DFT results

With DFT (PBEsol), we obtain for Y2Rh2In in Immm, No. 71 a lowest optical phonon at the zone centre (negative if imaginary) of 84.28 cm⁻¹.

With r²SCAN+D3(BJ), we obtain for ZrHf2Se4Te2 in P3m1, No. 156 a lowest optical phonon at the zone centre (negative if imaginary) of 17.34 cm⁻¹.

Calculations on In5AlAs6 in P3m1, No. 156 with DFT (r2SCAN) yield a lowest optical phonon at the zone centre (negative if imaginary) of 29.63 cm⁻¹, a mean lattice thermal conductivity at 300 K of 18.26 W/(m K), a lattice thermal conductivity across the c axis at 300 K of 20.36 W/(m K) and a mean lattice thermal conductivity at 300 K with a single isotope of each element of 18.29 W/(m K).

Calculations on NbCo2Cu in Fm-3m (+1.5% biaxial strain in the (001) plane, other dimensions held) with DFT (PBEsol) yield a lowest optical phonon at the zone centre (negative if imaginary) of 195.0 cm⁻¹.

Calculations on Sn2SeS in I4_1/amd, No. 141 with PET-OMat-S (machine-learned potential) yield a lowest optical phonon at the zone centre (negative if imaginary) of -67.19 cm⁻¹.

With PET-OMat-S (machine-learned potential), we obtain for L12 NbRh3 ((111) biaxial strain, ε = -1%) a lowest optical phonon at the zone centre (negative if imaginary) of 145.1 cm⁻¹.

Calculations on orthorhombic BeSiN2 in Pna21 (at 5 GPa) with DFT (PBEsol) yield a lowest optical phonon at the zone centre (negative if imaginary) of 287.3 cm⁻¹, a mean electronic relative permittivity of 4.586 and a long-wavelength refractive index (mean over directions) of 2.142.

Calculations on Fe7Ga in Fm-3m, No. 225 with DFT (PBEsol) (remark: doubtful: the cell isn't fully relaxed) yield a lowest optical phonon at the zone centre (negative if imaginary) of 140.2 cm⁻¹.

Calculations on AlSnTe3 in P-31m, No. 162 ((0001) biaxial strain, ε = +1%) with r²SCAN+rVV10 yield a lowest optical phonon at the zone centre (negative if imaginary) of 33.14 cm⁻¹.

Calculations on Cd2HgSeTe2 in Cm, No. 8 with DFT (r2SCAN) yield a lowest optical phonon at the zone centre (negative if imaginary) of 25.37 cm⁻¹.

Calculations on V5Al in Cmmm, No. 65 (at a pressure of 15 GPa) with PET-OMat-S (machine-learned potential) yield a lowest optical phonon at the zone centre (negative if imaginary) of 161.1 cm⁻¹.

With WC, we obtain for Ba2FeH6 in Fm-3m, No. 225 a lowest optical phonon at the zone centre (negative if imaginary) of 103.8 cm⁻¹.

With DFT (PBEsol), we obtain for SrLu2S2H4 in I4/mmm, No. 139 (uniaxial strain ∥ [100]: +0.5%) a lowest optical phonon at the zone centre (negative if imaginary) of 70.71 cm⁻¹.

With DFT (LDA), we obtain for Pb2In2O5 in P4/mmm, No. 123 a lowest optical phonon at the zone centre (negative if imaginary) of -178.3 cm⁻¹.

With DFT (r2SCAN), we obtain for In3Al2P2Bi3 in R3m, No. 160 a lowest optical phonon at the zone centre (negative if imaginary) of 20.69 cm⁻¹.

Calculations on TiTaGaC in P-3m1, No. 164 with hybrid DFT (HSE06) yield a lowest optical phonon at the zone centre (negative if imaginary) of 79.59 cm⁻¹.

Calculations on Zn6S3Se2Te in P3m1, No. 156 with MACE-MPA-0 (machine-learned potential) yield a lowest optical phonon at the zone centre (negative if imaginary) of 28.65 cm⁻¹.

Calculations on hexagonal Gd2O3 in P-3m1, No. 164 (biaxially strained by -3.6% in the (10-10) plane, cell otherwise fixed) with rigid-ion Morse (force field) yield a lowest optical phonon at the zone centre (negative if imaginary) of 99.25 cm⁻¹.

With hybrid DFT (HSE06), we obtain for SrMg5 in P6/mmm a lowest optical phonon at the zone centre (negative if imaginary) of 67.72 cm⁻¹.

Calculations on MgZrCuZn in F-43m, No. 216 with DFT (PBEsol) yield a lowest optical phonon at the zone centre (negative if imaginary) of 126.8 cm⁻¹.

Calculations on RbAgNa2SeS in Imm2, No. 44 (constrained to the RbKNa2SeS lattice) with DFT (r2SCAN) yield a lowest optical phonon at the zone centre (negative if imaginary) of -65.81 cm⁻¹.

Calculations on HfCuGeSi in P4/nmm, No. 129 with hybrid DFT (HSE06) yield a lowest optical phonon at the zone centre (negative if imaginary) of 100.8 cm⁻¹.

With DFT (r2SCAN), we obtain for SrCaNBr in R-3m, No. 166 a lowest optical phonon at the zone centre (negative if imaginary) of 52.28 cm⁻¹.

Calculations on In5PSb4 in R3m (+3% biaxial strain in the (0001) plane) with DFT (PBEsol) yield a lowest optical phonon at the zone centre (negative if imaginary) of 25.66 cm⁻¹.

With DFT (PBEsol), we obtain for CsLuInF7 in Amm2, No. 38 a lowest optical phonon at the zone centre (negative if imaginary) of 52.15 cm⁻¹, a mean electronic relative permittivity of 2.448 and a long-wavelength refractive index (mean over directions) of 1.565.

Calculations on RuAsTe in P2_1/c, No. 14 (+1.8% shear, axes [100] and [010]) with MACE-MPA-0 (machine-learned potential) yield a lowest optical phonon at the zone centre (negative if imaginary) of 88.37 cm⁻¹.

With DFT (r2SCAN), we obtain for CdSc2InN in P4/mmm a lowest optical phonon at the zone centre (negative if imaginary) of 70.84 cm⁻¹, a resistivity from phonons at 300 K (in the basal plane) of 29.20 μΩ cm, a resistivity from phonons at 300 K (along c) of 38.93 μΩ cm, an electron-phonon coupling constant λ of 0.327 and an electrons' mean free path at 300 K of 6.752 nm.

With DFT (PBEsol), we obtain for Al2InP3 in P6322 (-3.6% biaxial strain in the (10-10) plane, other dimensions held) (remark: doubtful) a lowest optical phonon at the zone centre (negative if imaginary) of 74.03 cm⁻¹.

With DFT (PBEsol), we obtain for V3W5 in Im-3m, No. 229 ((110) biaxial strain, ε = -1.5%) a lowest optical phonon at the zone centre (negative if imaginary) of 149.5 cm⁻¹.

With rVV10, we obtain for NbMo3Se8 in P-6m2 a lowest optical phonon at the zone centre (negative if imaginary) of 15.80 cm⁻¹.

Calculations on MnNiO2 in Cmmm with rigid-ion Morse (force field) (remark: doubtful) yield a lowest optical phonon at the zone centre (negative if imaginary) of 129.8 cm⁻¹.

With r²SCAN+D3(BJ), we obtain for MgGa2SiN4 in I-42m (at 3 GPa) a lowest optical phonon at the zone centre (negative if imaginary) of 215.8 cm⁻¹, a mean electronic relative permittivity of 4.722, a long-wavelength refractive index (mean over directions) of 2.173 and a birefringence (extraordinary less ordinary index) of 0.017.